Task: estimate the DFT (r2SCAN) result for MnFeAs [P-62m] (remark: the magnetic order is undecided).
Answer: largest atom-resolved magnetic moment 3.75 μB, saturation magnetization 0.00 T, Fermi-level spin polarization magnitude 0.00 % and energy change from FM to the most stable non-FM ordering -5 meV per magnetic atom
In the lab, MnFeAs (Cu2Sb type, P4/nmm) shows an ordered moment of 3.6 μB (for Mn, M(II) site, mainly Mn).

Q: What does DFT (r2SCAN) give for La18Mn8SiSb36 [C2]?
A: The largest atom-resolved magnetic moment is 4.11 μB, the saturation magnetization is 0.00 T, the Fermi-level spin polarization magnitude is 0.00 % and the energy change from FM to the most stable non-FM ordering is -27 meV per magnetic atom.

Q: What does DFT (r2SCAN) give for AgSn7Ge16O48 [C2] (remark: the magnetic order is undecided)?
A: The largest atom-resolved magnetic moment is 0.33 μB, the saturation magnetization is 0.01 T and the energy change from FM to the most stable non-FM ordering is 0.0 meV per magnetic atom.

Q: What does r2SCAN+U+rVV10 give for CaMg14FeO16 [Pmmm]?
A: The largest atom-resolved magnetic moment is 3.36 μB, the saturation magnetization is 0.00 T and the energy change from FM to the most stable non-FM ordering is -32 meV per magnetic atom.

Task: estimate the DFT (r2SCAN) result for HfTi6Sn4 [P63/mmc] (remark: the magnetic order is undecided).
Answer: largest atom-resolved magnetic moment 0.80 μB, saturation magnetization 0.03 T, Fermi-level spin polarization magnitude 2 % and energy change from FM to the most stable non-FM ordering -4 meV per magnetic atom

Task: estimate the DFT (r2SCAN) result for LiMg6In8RuF40 [P-1] (remark: the magnetic order is undecided).
Answer: largest atom-resolved magnetic moment 0.64 μB, saturation magnetization 0.02 T and energy change from FM to the most stable non-FM ordering 0.0 meV per magnetic atom

Task: estimate the r2SCAN+rVV10 result for Sc2CoAgSn2 [P21/m] (remark: the magnetic order is undecided).
Answer: largest atom-resolved magnetic moment 1.43 μB, saturation magnetization 0.00 T, Fermi-level spin polarization magnitude 0.00 % and energy change from FM to the most stable non-FM ordering -3 meV per magnetic atom

Task: estimate the DFT (r2SCAN) result for MnAl7Ti8N16 [P-1].
Answer: largest atom-resolved magnetic moment 3.72 μB, saturation magnetization 0.00 T, Fermi-level spin polarization magnitude 0.00 % and energy change from FM to the most stable non-FM ordering -20 meV per magnetic atom

Task: estimate the DFT (r2SCAN) result for NiAs-type vanadium monophosphide [P63/mmc].
Answer: largest atom-resolved magnetic moment 1.14 μB, saturation magnetization 0.00 T, Fermi-level spin polarization magnitude 0.00 % and energy change from FM to the most stable non-FM ordering -60.9 meV per magnetic atom

Q: What does DFT (r2SCAN) give for Mg36MnIr17 [P4/mmm]?
A: The largest atom-resolved magnetic moment is 3.99 μB, the saturation magnetization is 0.00 T, the Fermi-level spin polarization magnitude is 0.00 % and the energy change from FM to the most stable non-FM ordering is -125 meV per magnetic atom.

Q: What does DFT (r2SCAN) give for Sr4BiO6 [R-3c] (remark: the magnetic order is undecided)?
A: The largest atom-resolved magnetic moment is 0.13 μB and the saturation magnetization is 0.06 T.

Task: estimate the DFT (r2SCAN) result for Ti2CoNi5 [Cmcm].
Answer: largest atom-resolved magnetic moment 1.02 μB, saturation magnetization 0.10 T, Fermi-level spin polarization magnitude 82 % and energy change from FM to the most stable non-FM ordering 28 meV per magnetic atom

Task: estimate the DFT (r2SCAN) result for V2Fe3Ge [P63/mmc].
Answer: largest atom-resolved magnetic moment 2.48 μB, saturation magnetization 0.00 T, Fermi-level spin polarization magnitude 0.00 % and energy change from FM to the most stable non-FM ordering -21 meV per magnetic atom

Task: estimate the r2SCAN+rVV10 result for V2Se [P4/nmm] (remark: the magnetic order is undecided).
Answer: largest atom-resolved magnetic moment 0.79 μB, saturation magnetization 0.00 T and Fermi-level spin polarization magnitude 0.00 %

Q: What does hybrid DFT (HSE06) give for CaMg28PdCr2O32 [Fmm2] (remark: the magnetic order is undecided)?
A: The largest atom-resolved magnetic moment is 2.96 μB, the saturation magnetization is 0.11 T and the energy change from FM to the most stable non-FM ordering is -1 meV per magnetic atom.

Task: estimate the r2SCAN+rVV10 result for Mg3Hg12NiSe16 [Fmm2].
Answer: largest atom-resolved magnetic moment 1.36 μB, saturation magnetization 0.00 T and energy change from FM to the most stable non-FM ordering -9 meV per magnetic atom

Task: estimate the DFT (r2SCAN) result for Sr7Al12WO24Se2 [Cm] (remark: the magnetic order is undecided).
Answer: largest atom-resolved magnetic moment 1.76 μB, saturation magnetization 0.06 T and energy change from FM to the most stable non-FM ordering 0.0 meV per magnetic atom

Q: What does DFT (r2SCAN) give for Ca7Pd8GaTe8O48 [P1] (remark: the magnetic order is undecided)?
A: The largest atom-resolved magnetic moment is 0.53 μB, the saturation magnetization is 0.01 T and the energy change from FM to the most stable non-FM ordering is 0.0 meV per magnetic atom.

Q: What does DFT (r2SCAN) give for Sr8Al7 [P213] (remark: the magnetic order is undecided)?
A: The largest atom-resolved magnetic moment is 0.08 μB, the saturation magnetization is 0.06 T and the Fermi-level spin polarization magnitude is 1 %.

Task: estimate the r2SCAN+U result for NbV2O6 [P1].
Answer: largest atom-resolved magnetic moment 1.45 μB, saturation magnetization 0.00 T and energy change from FM to the most stable non-FM ordering -4 meV per magnetic atom

Task: estimate the r2SCAN+U result for IrVO5 [Pnma].
Answer: largest atom-resolved magnetic moment 0.37 μB, saturation magnetization 0.00 T, Fermi-level spin polarization magnitude 0.00 % and energy change from FM to the most stable non-FM ordering -13 meV per magnetic atom

Task: estimate the hybrid DFT (HSE06) result for Ba24Mn7SiO40 [I-4m2] (remark: the magnetic order is undecided).
Answer: largest atom-resolved magnetic moment 2.31 μB, saturation magnetization 0.03 T and energy change from FM to the most stable non-FM ordering -3 meV per magnetic atom

Q: What does DFT (r2SCAN) give for MnP4 (manganese tetraphosphide) [C2/c] (remark: the magnetic order is undecided)?
A: The largest atom-resolved magnetic moment is 1.21 μB, the saturation magnetization is 0.00 T, the Fermi-level spin polarization magnitude is 0.00 % and the energy change from FM to the most stable non-FM ordering is -4 meV per magnetic atom.

Task: estimate the r2SCAN+U result for pyrochlore gadolinium ruthenate (remark: the magnetic order is undecided).
Answer: largest atom-resolved magnetic moment 6.83 μB and saturation magnetization 0.00 T